Task: estimate the binary-encounter-Bethe (BEB) theory on G0W0 levels//ωB97X-D3(BJ) result for gaseous GeH2(OH)2 (name: dihydroxygermane) (remark: not checked against measurements).
Answer: electron-impact ionization rate constant (Maxwellian EEDF, T_e = 2 eV) 9.4e-17 m³/s, electron-impact ionization rate constant (Maxwellian EEDF, T_e = 3 eV) 1e-15 m³/s, electron-impact ionization rate constant (Maxwellian EEDF, T_e = 5 eV) 8.1e-15 m³/s and electron-impact ionization rate constant (Maxwellian EEDF, T_e = 10 eV) 4.8e-14 m³/s

Q: What does harmonic transition-state theory on RPBE//rev-vdW-DF2 give for SiH₂F₂* dissociation to SiHF₂* + H* at the (100) surface of iridium (remark: it probably has a faster way to split; no saddle, as the path falls straight to the products; a reactant or product has no intact minimum)?
A: The log10 of the site-normalized backward rate constant in s⁻¹ at unit coverages, 300 °C is 0.3.

Task: estimate the LAK on r²SCAN geometries result for a Ga atom (bonded to 4 O; 3.53 Å from the defect) at an O vacancy with one H 2.1 Å away (charge -1; as H on metal; the missing O was bonded to 2 Ga and 1 Zn; the metals nearest to the vacant site are Ga at 1.6 Å, Zn at 1.9 Å, Ga at 1.9 Å, Ga at 2.7 Å and Zn at 3.4 Å) in amorphous InGaZnO_x (In/Ga/Zn molar ratio 2/1/1) (remark: such values missed their lab check; a learned potential made the glass; it may ionize in a larger cell; metals trap two of the electrons, and in HSE06 such forms are almost never as stable as charge +1; the sign means little, as η is near 1).
Answer: nuclear quadrupole coupling constant C_Q of ⁷¹Ga -4.7 MHz

Task: estimate the LAK on r²SCAN geometries result for a Zn atom (bonded to 4 O; 3.60 Å from the defect) at interstitial H (charge -1; as H on metal; nearest metals Zn at 1.7 Å, In at 2.0 Å, Zn at 2.8 Å, In at 3.3 Å and Zn at 3.4 Å) in amorphous InGaZnO_x (In/Ga/Zn molar ratio 1/1/4) (remark: such values missed their lab check; a learned potential made the glass; usually not the lowest form at this charge).
Answer: ⁶⁷Zn NMR quadrupolar coupling parameter C_Q 30.9 MHz

Q: What does r²SCAN+rVV10 give for the etch reaction BaF2(s) + 2 H(Me2amd)(g) → Ba(Me2amd)2(g) + 2 HF(g) (Me2amd = N,N'-dimethylacetamidinate) of bulk solid phase of BaF₂ [Fm-3m]?
A: The overall reaction energy per atom removed is 5.45 eV.

Q: What does ωB97M-V//r²SCAN+rVV10 give for the etch step *GaCl + *N + HF(g) + HF(g) → *GaCl-F + *N-H + HF(g), where F is shared with Ga and Ga (HF splitting its H-F bond over GaCl and N, with a second HF as the proton's relay) on GaN(0001):Cl (3 Cl per 4 top Ga) (at one NGa₄ unit with initial-state N–Ga distances of 1.93, 1.94, 1.95 and 1.98 Å, lateral cell area 1.05 nm²) (remark: not checked against measurements; other bonds change too; the polar slab has an unscreened field)?
A: The E_ads of both molecules together before reaction (negative if bound) is -0.97 eV and the ΔE (separated reactants → separated products, best site) is 0.40 eV.

Q: What does r²SCAN+rVV10 give for lanthanum and vanadium co-doped ZrO₂, monoclinic P21/c polymorph, 3.12% and 3.12% of cation sites respectively (fully relaxed, single Zr₃₀LaVO₆₄ SQS) (remark: not checked against measurements)?
A: The tr(ε_∞)/3 is 4.95.

Task: estimate the r²SCAN on HSE06 geometries result for the point defect Cr_La in hexagonal La₂O₃ (charge -1, spin 2, about C1 symmetry, nucleus: O with 1 Cr at 2.05 Å and 3 La at 2.36 to 2.38 Å, 2.05 Å from the atom with the most spin).
Answer: ¹⁷O quadrupole coupling constant -1.96 MHz and net spin within the atom's Voronoi cell 0.034 electrons

Task: estimate the HSE06+D3(BJ) result for an S vacancy plus H close to the interface between amorphous Al₂O₃ and a MoS₂ monolayer (1.5 Å inside the MoS₂ monolayer, measured from interface 1) (remark: one site in one model; shallow levels aren't counted; the passivant doesn't stay bonded at the defect; its depth differs with its charge).
Answer: stable defect charge at E_F = E_V of 1L-MoS₂ 1 e and equilibrium charge state (E_F at the 1L-MoS₂ CBM) -1 e

Task: estimate the r²SCAN ΔSCF result for an added C atom (bonded to 3 W at 2.03 to 2.54 Å and 2 Hf at 2.23 to 2.36 Å; 1.5 Å outside the electrode's outer plane) at C on O's site (1.5 Å outside the electrode's outer plane) in a stack of sandwich of m-phase HfO₂(010) between tungsten (110) slabs (oxygen content raised by 5.6 atoms per nm²) (remark: atoms' shifts narrowly missed their lab check; one small model of the interface; the oxide's binding energies are probably too high).
Answer: C 1s BE (vs. E_F, calibrated to one measured line) 282.26 eV

Task: estimate the rev-vdW-DF2 result for the sublimation Zn2(C9H18NO)2(Et)2(s) → Zn2(C9H18NO)2(Et)2(g) (C9H18NO has SMILES CC1(C)CCCC(C)(C)N1[O-]) (molecular crystal, P-1 symmetry, 1 formula unit per primitive cell, ordered stand-in for a disordered structure) (remark: this method missed its lab check on differences between like compounds; probably too high, as the crystal has no thermal expansion or disorder).
Answer: ΔS_subl (T = 298 K, P = 1 bar) 263 J/(mol K)

Task: estimate the r²SCAN+rVV10 result for the reaction Zn(C2H5)2(g) + H* → ZnC2H5* + C2H6(g) (exchange with a surface group; the molecule's C atom bonds to the surface group's H atom, and the rest of the molecule stays on the surface) at a surface P atom on H-covered GaP(001)-2×2 (one H on each dimer, 1.18 nm² cell) (remark: its k-points omit Γ, so the gap may be too wide).
Answer: slab HOMO energy vs. vacuum before reaction -5.05 eV, lowest unoccupied energy level of the starting slab with respect to vacuum -3.16 eV and energy of the slab's highest occupied state with respect to vacuum after reaction and desorption of any gaseous byproduct -4.83 eV

Q: What does DD-RSH-CAM give for Re on Al's site in GaAl7N8 [Cm] (an ordered alloy, on the 4b site with 4 N neighbours at a mean 1.89 Å)?
A: The Re–N nearest-neighbour bond length for charge +1 is 1.90 Å, the Re off-site displacement, q = +1 is 0.24 Å, the Re–N nearest-neighbour bond length for charge 0 is 1.98 Å, the Re off-site displacement, q = 0 is 0.36 Å, the Re–N nearest-neighbour bond length for charge -1 is 2.11 Å and the Re off-site displacement, q = -1 is 0.13 Å.

Task: estimate the binary-encounter-Bethe (BEB) theory on G0W0 levels//ωB97X-D3(BJ) result for gaseous In(NMe2) (name: (dimethylamido)indium) (remark: not checked against measurements).
Answer: total ionization cross section at an incident electron energy of 50 eV 13.2 Å², total ionization cross section at an incident electron energy of 70 eV 13.8 Å², total ionization cross section at an incident electron energy of 100 eV 13.4 Å², total ionization cross section at an incident electron energy of 200 eV 10.7 Å², total ionization cross section at an incident electron energy of 500 eV 6.41 Å² and total ionization cross section at an incident electron energy of 1000 eV 3.93 Å²

Q: What does DFT-PBEsol give for a 4-atom Mn cluster on Ti(0001) (unreacted with the surface) (remark: the same calculation in r2SCAN+rVV10 missed its lab check; includes a change of the slab's own moment; rests on an intact structure that is metastable against reacting with the surface; the program warned about an electronic state; the slab's magnetism may be an artefact; its magnetic state differs between methods)?
A: The flat-lying to heaped or upright conversion energy is 1.33 eV.

Q: What does DFT-HSE06 give for interstitial Ni in alpha-As2Te3 [C2/m] (remark: a lower state may be missing; spin-orbit coupling matters here, and is left out; less sure for a partly filled d or f shell; this method missed its lab check)?
A: The trap level E_t − E_v (+1/0) is 0.22 eV and the trap depth E_c − E_t (+1/0) is 0.52 eV.